According to PBEsol+DMFT, Pt replacing Ru in NbRuCoAg (space group Pmmm) (25% Pt-doped) has a largest long-lived d-shell local moment in the paramagnetic state of 0.400 μB and a maximum short-time (τ = 0) d-shell moment of 1.732 μB.
At the PBEsol+DMFT level, Co<sub>2</sub>Pt<sub>2</sub>Ni<sub>3</sub> (space group P-1) shows a largest long-lived d-shell local moment in the paramagnetic state of 1.167 μB, a maximum short-time (τ = 0) d-shell moment of 1.748 μB and a quasiparticle mass renormalization of 2.362.
According to PBEsol+DMFT, Zr<sub>2</sub>MoSi<sub>6</sub>(001) (space group C222) (slab thickness = 20.0 Å) has a largest long-lived d-shell local moment in the paramagnetic state of 0.051 μB, a maximum short-time (τ = 0) d-shell moment of 1.731 μB and a quasiparticle mass renormalization of 1.025.
At the PBEsol+DMFT level, YNi<sub>4</sub>Cd (space group F-43m) shows a largest long-lived d-shell local moment in the paramagnetic state of 0.120 μB, a maximum short-time (τ = 0) d-shell moment of 0.998 μB and a quasiparticle mass renormalization of 1.635.
At the PBEsol+DMFT level, Fe<sub>2</sub>Ir(001) (space group Cmcm) (slab thickness = 10.1 Å) (remark: not the ground state) shows a largest long-lived d-shell local moment in the paramagnetic state of 1.859 μB, a maximum short-time (τ = 0) d-shell moment of 2.450 μB and a quasiparticle mass renormalization of 2.756.
According to PBEsol+DMFT, AlPtNi12Cu2 (space group I4/mmm) has a largest long-lived d-shell local moment in the paramagnetic state of 0.324 μB, a maximum short-time (τ = 0) d-shell moment of 1.033 μB and a quasiparticle mass renormalization of 2.005.
At the PBEsol+DMFT level, Co<sub>5</sub>B<sub>2</sub>P (space group Fmmm) shows a largest long-lived d-shell local moment in the paramagnetic state of 0.338 μB and a maximum short-time (τ = 0) d-shell moment of 1.457 μB.
According to PBEsol+DMFT, Y<sub>2</sub>RuCo(110) (space group Fm-3m) (slab thickness = 7.1 Å) has a largest long-lived d-shell local moment in the paramagnetic state of 0.922 μB, a maximum short-time (τ = 0) d-shell moment of 1.575 μB and a quasiparticle mass renormalization of 2.033.
At the PBEsol+DMFT level, Mn<sub>2</sub>Fe<sub>3</sub>Ni<sub>2</sub>(100) (space group C2/m) (slab thickness = 9.9 Å) (remark: not the ground state) shows a largest long-lived d-shell local moment in the paramagnetic state of 2.343 μB and a maximum short-time (τ = 0) d-shell moment of 2.831 μB.
At the PBEsol+DMFT level, Co replacing Nb (5-fold site) in tetragonal Nb<sub>4</sub>N<sub>3</sub> (1/20 substitution) shows a largest long-lived d-shell local moment in the paramagnetic state of 1.829 μB and a maximum short-time (τ = 0) d-shell moment of 1.974 μB.
According to PBEsol+DMFT, Co<sub>2</sub>PdAl<sub>3</sub>(110) (space group P4/mmm) (slab thickness = 4.0 Å) has a largest long-lived d-shell local moment in the paramagnetic state of 0.676 μB, a maximum short-time (τ = 0) d-shell moment of 1.469 μB and a quasiparticle mass renormalization of 2.187.
According to PBEsol+DMFT, a neutral Ge monovacancy (next to 3 Co and 6 Mn) in MnCoGe (space group P31m) (27-site supercell) has a largest long-lived d-shell local moment in the paramagnetic state of 3.306 μB and a maximum short-time (τ = 0) d-shell moment of 3.503 μB.
At the PBEsol+DMFT level, MnN(110) (space group I4/m) (slab thickness = 10.5 Å) shows a largest long-lived d-shell local moment in the paramagnetic state of 1.050 μB, a maximum short-time (τ = 0) d-shell moment of 2.270 μB and a quasiparticle mass renormalization of 1.934.
At the PBEsol+DMFT level, C replacing N (site 2 of 3) in Ti<sub>8</sub>N<sub>4</sub>O (space group P-4m2) (1/8 substitution) shows a largest long-lived d-shell local moment in the paramagnetic state of 0.165 μB and a maximum short-time (τ = 0) d-shell moment of 1.587 μB.
According to PBEsol+DMFT, PtNi<sub>2</sub>(001) (space group Cmcm) (slab thickness = 9.2 Å) has a largest long-lived d-shell local moment in the paramagnetic state of 0.696 μB, a maximum short-time (τ = 0) d-shell moment of 1.065 μB and a quasiparticle mass renormalization of 2.362.
According to PBEsol+DMFT, TaNb<sub>2</sub>Mn<sub>3</sub>(110) (space group P4/mmm) (slab thickness = 4.3 Å) has a largest long-lived d-shell local moment in the paramagnetic state of 1.597 μB, a maximum short-time (τ = 0) d-shell moment of 2.542 μB and a quasiparticle mass renormalization of 2.184.
According to PBEsol+DMFT, Ta<sub>2</sub>CrB<sub>6</sub> (space group P6/mmm) has a largest long-lived d-shell local moment in the paramagnetic state of 1.273 μB and a maximum short-time (τ = 0) d-shell moment of 2.230 μB.
At the PBEsol+DMFT level, Pt replacing Li in Na<sub>2</sub>Li<sub>2</sub>RuO<sub>4</sub> (space group C2/m) (1/6 substitution) (remark: not the ground state) shows a largest long-lived d-shell local moment in the paramagnetic state of 2.472 μB and a maximum short-time (τ = 0) d-shell moment of 2.754 μB.
At the PBEsol+DMFT level, MnReIr<sub>8</sub> (space group P4/m) shows a largest long-lived d-shell local moment in the paramagnetic state of 2.895 μB and a maximum short-time (τ = 0) d-shell moment of 3.257 μB.
According to PBEsol+DMFT, Fe2TlS2 (space group I4/mmm) has a largest long-lived d-shell local moment in the paramagnetic state of 0.188 μB, a maximum short-time (τ = 0) d-shell moment of 1.793 μB and a quasiparticle mass renormalization of 1.325.
At the PBEsol+DMFT level, Pd replacing In (3-fold site) in In<sub>3</sub>Se<sub>4</sub> (space group R-3m) (1/12 substitution) shows a largest long-lived d-shell local moment in the paramagnetic state of 0.198 μB and a maximum short-time (τ = 0) d-shell moment of 0.929 μB.
According to PBEsol+DMFT, Cr<sub>3</sub>AgO<sub>8</sub> (space group P-1) has a largest long-lived d-shell local moment in the paramagnetic state of 2.818 μB and a maximum short-time (τ = 0) d-shell moment of 3.002 μB.
At the PBEsol+DMFT level, a 2D slab of V<sub>3</sub>Te<sub>2</sub> (space group I4/mmm) (2-layer) shows a largest long-lived d-shell local moment in the paramagnetic state of 0.249 μB, a maximum short-time (τ = 0) d-shell moment of 1.937 μB and a quasiparticle mass renormalization of 1.301.
According to PBEsol+DMFT, Mo-site Re (site 2 of 2) in Mo₂S₈TiW (space group Pmm2, No. 25) (1/4 substitution) has a largest long-lived d-shell local moment in the paramagnetic state of 0.123 μB and a maximum short-time (τ = 0) d-shell moment of 1.742 μB.